{"formula": "wurtzite GaN", "sg": "#186", "case": "Cd_Ga-F_N pair, charge 0, spin 1/2, about C1 symmetry, nucleus: N with 4 Ga at 1.93 to 1.95 Å, 1.94 Å from the atom with the most spin, the higher in isotropic coupling's size of 2 such", "xc": "r²SCAN on HSE06 geometries", "remark": "this charge is never the stable one; in a test radical the isotropic part was over 25% off the all-electron value", "isotropic part of the nitrogen-14 hyperfine tensor [MHz]": 37.2, "axial part b of the ¹⁴N hyperfine interaction (A∥ = a_iso + 2b) [MHz]": 3.49}
{"formula": "wurtzite AlN", "sg": "P63mc", "case": "Ca on Al's site next to Ca on Al's site, charge +1, spin 3/2, about C1 symmetry, nucleus: N with 3 Al at 1.90 to 1.94 Å and 1 Ca at 2.22 Å, 3.82 Å from the atom with the most spin", "xc": "PBEsol on HSE06 geometries", "remark": "the ground state is unsure", "isotropic part of the nitrogen-14 hyperfine tensor [MHz]": 4.84, "axial part b of the ¹⁴N hyperfine interaction (A∥ = a_iso + 2b) [MHz]": 8.37, "¹⁴N NQCC [MHz]": 3.25, "net unpaired spin inside the atomic Voronoi polyhedron [electrons]": 0.535}